ωB97M-V//r²SCAN+rVV10 run on Si(100)-2×1 fully covered by H–Si–Si–OH dimers with the same orientation along the row, reaction O-H* + HfCp(NMe2)3 → O-Hf(C5H5)(NMe2)2* + HNMe2 (HfCp(NMe2)3 = (cyclopentadienyl)tris(dimethylamido)hafnium), 1.18 nm² cell (remark: r2SCAN+rVV10 missed its lab check on barriers) finished: activation barrier (from the adsorbed state) = 0.12 eV, transition-state energy (relative to the separated reactants) = -0.94 eV